{"formula": "BiCsMg", "sg": "P4/nmm", "xc": "GGA-PBEsol", "lowest zone-center optical phonon frequency (negative if imaginary) [cm⁻¹]": 46.49}
{"formula": "Pb3SSe2", "sg": "P-3m1", "xc": "MACE-MPA-0 (machine-learned potential)", "lowest zone-center optical phonon frequency (negative if imaginary) [cm⁻¹]": 34.67}
{"formula": "MgTiO3", "sg": "P4mm", "xc": "GGA-PBE", "lowest zone-center optical phonon frequency (negative if imaginary) [cm⁻¹]": 103.2}
{"formula": "CdMg3O4", "sg": "Pm-3m", "case": "(110)-plane biaxial strain: +2%", "xc": "GGA-PBEsol", "lowest zone-center optical phonon frequency (negative if imaginary) [cm⁻¹]": 128.6, "average electronic part of the relative permittivity": 4.025, "directionally averaged long-wavelength refractive index": 2.006}
{"formula": "MoS8W3", "sg": "P-6m2", "case": "+1% uniaxial deformation along [1-100]", "xc": "PBE+D3(BJ)", "lowest zone-center optical phonon frequency (negative if imaginary) [cm⁻¹]": 20.07}
{"formula": "ε-Fe", "xc": "PET-OMAD-S (machine-learned potential)", "lowest zone-center optical phonon frequency (negative if imaginary) [cm⁻¹]": 248.4}
{"formula": "GeSi5", "sg": "P2/m", "xc": "r²SCAN", "lowest zone-center optical phonon frequency (negative if imaginary) [cm⁻¹]": 83.32}
{"formula": "InKS2", "sg": "R-3m", "case": "biaxially strained by +1.5% in the (0001) plane, cell otherwise fixed", "xc": "GGA-PBEsol", "lowest zone-center optical phonon frequency (negative if imaginary) [cm⁻¹]": 91.47, "average electronic part of the relative permittivity": 5.645, "directionally averaged long-wavelength refractive index": 2.376, "birefringence (n_e − n_o)": -0.379}
{"formula": "HgSe2Zn", "sg": "R-3m", "xc": "GGA-PBEsol", "lowest zone-center optical phonon frequency (negative if imaginary) [cm⁻¹]": -44.68}
{"formula": "LaZn2SnAs", "sg": "P4/nmm", "xc": "PET-OMat-S (machine-learned potential)", "lowest zone-center optical phonon frequency (negative if imaginary) [cm⁻¹]": 25.57}
{"formula": "GeLaLiP2", "sg": "Pmmm", "xc": "PET-OMAD-S (machine-learned potential)", "lowest zone-center optical phonon frequency (negative if imaginary) [cm⁻¹]": 74.41}
{"formula": "InN4Zr3", "sg": "Pm-3m", "xc": "SevenNet-0 (machine-learned potential)", "lowest zone-center optical phonon frequency (negative if imaginary) [cm⁻¹]": 78.87}
{"formula": "Bi2O6SnZn", "sg": "R3", "xc": "SevenNet-0 (machine-learned potential)", "lowest zone-center optical phonon frequency (negative if imaginary) [cm⁻¹]": 80.33}
{"formula": "Ni2AuSn", "sg": "Fm-3m", "xc": "GGA-PBEsol", "lowest zone-center optical phonon frequency (negative if imaginary) [cm⁻¹]": 134.8}
{"formula": "WTe2", "case": "sheet, +1.6% uniaxial strain in its plane, at right angles to a shortest lattice vector, other dimensions held", "xc": "GGA-PBEsol", "lowest zone-center optical phonon frequency (negative if imaginary) [cm⁻¹]": 121.7}
{"formula": "S2Ta", "case": "free-standing 2D crystal, strained -1.6% along both in-plane axes", "xc": "GGA-PBEsol", "lowest zone-center optical phonon frequency (negative if imaginary) [cm⁻¹]": 232.3}
{"formula": "CRh3Y", "sg": "Pm-3m", "case": "uniaxial strain ∥ [111]: +3%, transverse dimensions constant", "xc": "PET-OMAD-S (machine-learned potential)", "lowest zone-center optical phonon frequency (negative if imaginary) [cm⁻¹]": 119.3}
{"formula": "TiSiO4", "sg": "F-43m", "case": "-0.75% biaxial strain in the (001) plane", "xc": "GGA-PBE", "lowest zone-center optical phonon frequency (negative if imaginary) [cm⁻¹]": -37.38, "average electronic part of the relative permittivity": 2.598, "directionally averaged long-wavelength refractive index": 1.612, "birefringence (n_e − n_o)": 0.011}
{"formula": "AlN", "case": "lattice fixed to that of GaN", "xc": "GGA-PBE", "lowest zone-center optical phonon frequency (negative if imaginary) [cm⁻¹]": 234.3}
{"formula": "rutile-type O2Zr", "sg": "P42/mnm", "xc": "RPBE", "lowest zone-center optical phonon frequency (negative if imaginary) [cm⁻¹]": 108.9, "average electronic part of the relative permittivity": 5.064, "directionally averaged long-wavelength refractive index": 2.250, "birefringence (n_e − n_o)": 0.150, "measured": "O2Zr (phase not stated): refractive index = 2.2 (average index), size of the birefringence = 0.07; O2Zr (tetragonal, P42/nmc): electronic permittivity = 4.9 (orientation average)"}
{"formula": "CdHgSeTe", "sg": "P3m1", "xc": "Stillinger-Weber (force field)", "lowest zone-center optical phonon frequency (negative if imaginary) [cm⁻¹]": 50.72}
{"formula": "Cd6Se5Te", "sg": "Cm", "xc": "Stillinger-Weber (force field)", "lowest zone-center optical phonon frequency (negative if imaginary) [cm⁻¹]": 55.47}
{"formula": "Nb2S6Sn", "sg": "P-3m1", "case": "lattice fixed to that of SnPt2S6", "xc": "PBE+D3(BJ)", "lowest zone-center optical phonon frequency (negative if imaginary) [cm⁻¹]": 50.89}
{"formula": "AlCu2InO4", "sg": "P-3m1", "case": "-0.8% biaxial strain in the (0001) plane", "xc": "PBE+D3(BJ)", "lowest zone-center optical phonon frequency (negative if imaginary) [cm⁻¹]": 35.98}
{"formula": "WNbRh3Al7", "sg": "P312", "xc": "PET-OMAD-S (machine-learned potential)", "lowest zone-center optical phonon frequency (negative if imaginary) [cm⁻¹]": 77.40}
{"formula": "As2Ni2Sr", "sg": "I4/mmm", "case": "biaxially strained by +3% in the (001) plane, cell otherwise fixed", "xc": "GGA-PBE", "lowest zone-center optical phonon frequency (negative if imaginary) [cm⁻¹]": -48.65}
{"formula": "ZnO", "sg": "F-43m", "case": "-1.5% uniaxial strain along [111]", "xc": "Tersoff (force field)", "lowest zone-center optical phonon frequency (negative if imaginary) [cm⁻¹]": 664.9}
{"formula": "La2O3", "sg": "P6/mmm", "case": "P321 before optimization", "xc": "GGA-PBE", "lowest zone-center optical phonon frequency (negative if imaginary) [cm⁻¹]": 61.57, "average electronic part of the relative permittivity": 3.677, "measured": "La2O3 (P-3m1): electronic permittivity = 4 (refractive index squared)"}
{"formula": "PbBi6Se10", "sg": "R-3m", "xc": "PET-OMat-S+D3(BJ) (machine-learned potential)", "lowest zone-center optical phonon frequency (negative if imaginary) [cm⁻¹]": 14.62}
{"formula": "SSeSn", "case": "free-standing 2D crystal", "xc": "GGA-PBE", "lowest zone-center optical phonon frequency (negative if imaginary) [cm⁻¹]": 128.2}
{"formula": "Ge3Si3VW2", "sg": "I4mm", "xc": "PET-OMat-S (machine-learned potential)", "lowest zone-center optical phonon frequency (negative if imaginary) [cm⁻¹]": 93.04}
{"formula": "PbSi2", "sg": "I-4m2", "case": "on the lattice of SnSi2", "xc": "MACE-MPA-0 (machine-learned potential)", "lowest zone-center optical phonon frequency (negative if imaginary) [cm⁻¹]": 46.12}